We ran DD-PBE0 on HSE06 geometries on Y on the Al site next to a native N interstitial in 2H-aluminum nitride (charge +1, spin 1, about C1 symmetry, nucleus: Al with 4 N at 1.84 to 1.88 Å, 2.75 Å from the atom with the most spin) and found that its e²qQ/h of ²⁷Al is 13.4 MHz and its N↑ − N↓ in the atom's Voronoi cell is 0.041 electrons.

We ran HSE on Ca on the Al site in alpha-alumina (charge +2, spin 3/2, about C3 symmetry, nucleus: Al with 6 O at 1.80 to 2.04 Å, 2.0 Å from the atom with the most spin, mean of 3 alike) (remark: the ground state is unsure) and found that its e²qQ/h of ²⁷Al is 5.35 MHz, its η is 0.27, its N↑ − N↓ in the atom's Voronoi cell is -0.007 electrons, its s-projected spin magnetization within the atom's PAW sphere is -0.002 electrons, its local p-channel spin population (PAW-sphere projection) is -0.003 electrons and its atomic d spin population ρ$_d$ (PAW sphere) is -0.002 electrons.